First-principles data

Calculations on In32GeBi30Te (P4mm) with r2SCAN+rVV10 yield a net moment of 0.00 μB/atom.

Calculations on LaInAs (P4/nmm) with r2SCAN+rVV10 yield a net moment of 0.00 μB/atom.

Calculations on CdTe (cadmium telluride) (P42/mnm) with r2SCAN+rVV10 yield a net moment of 0.00 μB/atom.

Calculations on Zr2Sb (I4/mmm) with r2SCAN meta-GGA yield a net moment of 0.00 μB/atom.